| Compound | Space group | Theory | ΔHf [eV per atom] |
|---|---|---|---|
| yttrium zirconium oxide (Y2ZrO5) | No. 36 | r2SCAN | -3.8 |